Calculated properties

Mg-Pd-Sn compound Mg3Pd4Sn2 (P-3m1, no. 164) / DFT-r2SCAN / resistivity × MFP, worst axis: 18.9 ×10⁻¹⁶ Ω m²
MgRhCu2 (P4/mmm) / DFT-r2SCAN / resistivity × MFP, worst axis: 9.45 ×10⁻¹⁶ Ω m²
rhodium tin iridium oxide RhSnIrO6 (P42nm, no. 102) / DFT-r2SCAN / resistivity × MFP, worst axis: 622 ×10⁻¹⁶ Ω m²
Ta-Mn-Fe compound Ta6MnFe5 (Immm, no. 71) / DFT-r2SCAN / resistivity × MFP, worst axis: 15.7 ×10⁻¹⁶ Ω m² / transport spin polarization: 26 %
Ni-Ti-Ga compound Ni2TiGa (P63/mmc, no. 194) / DFT-r2SCAN / resistivity × MFP, worst axis: 43.8 ×10⁻¹⁶ Ω m²
Hf5In4Al (P4/mmm) / DFT-r2SCAN / resistivity × MFP, worst axis: 49.9 ×10⁻¹⁶ Ω m²
Sr2CeI6 (C2/m) / r²SCAN+rVV10 / resistivity × MFP, worst axis: 985 ×10⁻¹⁶ Ω m² / transport spin polarization: 100 %
vanadium chromium aluminum carbide V2Cr4Al3C3 (C2/c, no. 15) / DFT-r2SCAN / resistivity × MFP, worst axis: 82.9 ×10⁻¹⁶ Ω m²
Sr-Ca-Rh compound Sr2Ca3Rh2 (C2/m, no. 12) / DFT-r2SCAN / resistivity × MFP, worst axis: 29.4 ×10⁻¹⁶ Ω m²
Sc4GeN3 (P63/mmc, no. 194) / DFT-r2SCAN / resistivity × MFP, worst axis: 126 ×10⁻¹⁶ Ω m²
palladium silver selenide Pd12Ag6Se (R-3, no. 148) / DFT-r2SCAN / resistivity × MFP, worst axis: 24.1 ×10⁻¹⁶ Ω m²
Mg3Au12In (P4/mmm) / DFT-r2SCAN / resistivity × MFP, worst axis: 12.4 ×10⁻¹⁶ Ω m²
titanium tungsten carbide Ti2W2C3 (C2/m, no. 12) / DFT-r2SCAN / resistivity × MFP, worst axis: 21.2 ×10⁻¹⁶ Ω m²
Hf-Ti-Ir compound HfTi4Ir (C2/m, no. 12) / DFT-r2SCAN / resistivity × MFP, worst axis: 24.2 ×10⁻¹⁶ Ω m²
Ru-Rh-Pd compound RuRhPd (P4/nmm, no. 129) / DFT-r2SCAN / resistivity × MFP, worst axis: 11.1 ×10⁻¹⁶ Ω m²
magnesium silver aluminum germanide Mg3AgAl3Ge2 (P-62m, no. 189) / DFT-r2SCAN / resistivity × MFP, worst axis: 20.9 ×10⁻¹⁶ Ω m²
La-Cu-Al compound La2Cu7Al (P-4m2, no. 115) / DFT-r2SCAN / resistivity × MFP, worst axis: 28.0 ×10⁻¹⁶ Ω m²
Co-Ni-Al compound Co2NiAl3 (P4/mmm, no. 123) / DFT-r2SCAN / resistivity × MFP, worst axis: 14.3 ×10⁻¹⁶ Ω m²
ZnAs (P-1) / DFT-r2SCAN / resistivity × MFP, worst axis: 617 ×10⁻¹⁶ Ω m²
In3GeO6 (Cmc21) / DFT-r2SCAN / resistivity × MFP, worst axis: 43.7 ×10⁻¹⁶ Ω m²
Nb-Cr-Co compound NbCrCo (Amm2, no. 38) / DFT-r2SCAN / resistivity × MFP, worst axis: 19.5 ×10⁻¹⁶ Ω m² / transport spin polarization: 6 %
Ca-In-Sn compound Ca2In3Sn4 (C2/m, no. 12) / DFT-r2SCAN / resistivity × MFP, worst axis: 19.5 ×10⁻¹⁶ Ω m²
Ce3Nd5N8 (R-3m) / DFT-r2SCAN / resistivity × MFP, worst axis: 42.2 ×10⁻¹⁶ Ω m²
Pd-Ga-Al compound Pd14GaAl (P4/mmm, no. 123) / DFT-r2SCAN / resistivity × MFP, worst axis: 10.3 ×10⁻¹⁶ Ω m²
RuIr2Te6 (C2/m) / DFT-r2SCAN / resistivity × MFP, worst axis: 308 ×10⁻¹⁶ Ω m²
Ca-Pt-Sn compound CaPtSn4 (P21/m, no. 11) / DFT-r2SCAN / resistivity × MFP, worst axis: 27.1 ×10⁻¹⁶ Ω m²
Pt2Ba6Br3Cl (C2/m, no. 12) / r²SCAN+rVV10 / resistivity × MFP, worst axis: 303 ×10⁻¹⁶ Ω m²
DyFeB4 (Pbam) / DFT-r2SCAN / resistivity × MFP, worst axis: 46.1 ×10⁻¹⁶ Ω m²
Ti-Pd-Al compound TiPd4Al3 (R-3m, no. 166) / DFT-r2SCAN / resistivity × MFP, worst axis: 17.2 ×10⁻¹⁶ Ω m²
magnesium zirconium niobium nitride Mg3Zr2NbN6 (C2/m, no. 12) / DFT-r2SCAN / resistivity × MFP, worst axis: 46.0 ×10⁻¹⁶ Ω m²
calcium cobalt platinum silicide CaCo2PtSi2 (Imma, no. 74) / DFT-r2SCAN / resistivity × MFP, worst axis: 51.3 ×10⁻¹⁶ Ω m²
zirconium niobium sulfide ZrNb3S6 (P6322, no. 182) / DFT-r2SCAN / resistivity × MFP, worst axis: 455 ×10⁻¹⁶ Ω m² / transport spin polarization: 100 %